RPBE run on orthorhombic NiSi [Pnma], MnP-type phase, cell edges b < a < c, uniaxial strain ⊥ (001), laterally clamped (remark: not well converged with the k-mesh, so an early peak may not be real; past the first instability in r2SCAN) finished: true tensile stress (at 30% tensile strain) = 25.0 GPa, true tensile stress (at 31.8% tensile strain) = 25.4 GPa, true tensile stress (at 33% tensile strain) = 25.4 GPa, true tensile stress (at 33.8% tensile strain) = 24.9 GPa, true tensile stress (at 34.5% tensile strain) = 23.4 GPa, true tensile stress (at 36% tensile strain) = 10.4 GPa
ωB97X-D3(BJ) run on gas-phase protolysis Ru(dmpd)2 + CH3OH → Ru(CH3O)(dmpd) + Hdmpd, Hdmpd: 2,4-dimethyl-1,3-pentadiene, dmpd: 2,4-dimethylpentadienyl finished: activation entropy at 298 K and 1 bar (from separated reactants, singlet path) = -171.7 J/(mol K), zero-point contribution to the activation enthalpy (from separated reactants, singlet path) = -7.9 kJ/mol
rev-vdW-DF2 run on Si₃H₈ on Mo₃Si(110) with Si termination and an F precoverage of 14.8 per nm², cell cross-section 1.35 nm^2 (remark: this method missed its lab check on clean surfaces; the surface itself rearranges; the layer rearranges into a lower form than its reference; it may split as it lands; may include a further rebuilding of the surface) finished: adsorption energy (negative if bound) = -0.39 eV
r2SCAN run on polar orthorhombic (Pca21) ZrO2 with Al on 3.12% of the cation sites and Cl on 1.56% of the anion sites, stress-free, one quasi-random Zr31AlO63Cl cell, uniform polarization reversal with the polar and spacer layers swapping roles (remark: the same calculation in r2SCAN+rVV10 missed its lab check; real films switch at far lower fields) finished: intrinsic coercive field from the path's steepest slope (forward) = 9.1 MV/cm, intrinsic coercive field from the path's steepest slope (backward) = 4.9 MV/cm